Simulation summary

| crystal | symmetry | method | net magnetization [Bohr magnetons per atom] |
|---|---|---|---|
| CsLiCoSe2 (cesium lithium cobalt selenide) | I-4m2, No. 119 | r²SCAN+rVV10 | 0.0 |
| Mg11Mn2O13 (magnesium manganese oxide) | Immm, No. 71 | r²SCAN+U | 0.0 |
| Ba2MnS3 | Pnma | r²SCAN+rVV10 | 0.0 |
| CaHfNi10 | Pmmm | r2SCAN | 0.3 |